{"formula": "CaPtGe", "sg": "P63/mmc", "xc": "GAM", "remark": "doubtful: it relaxed to a cell whose proportions differ from the given one's by over 8%", "ΔE_f [eV per atom]": -0.54}
{"formula": "ordered AgCl₀.₇₅Br₀.₂₅", "sg": "Pm3̄m", "xc": "r2SCAN meta-GGA", "ε_s": 12.0}
{"formula": "AgMoHf₂", "sg": "P4/mmm", "xc": "DFT (PBEsol)", "Debye temperature derived from elastic moduli [K]": 248.2}
{"formula": "Sr2Ru4Si2AsP", "sg": "Amm2", "case": "-3% uniaxial strain along [010]", "xc": "DFT (PBEsol)", "remark": "without LO-TO splitting", "highest phonon wavenumber at q = 0 (without LO–TO splitting) [1/cm]": 405}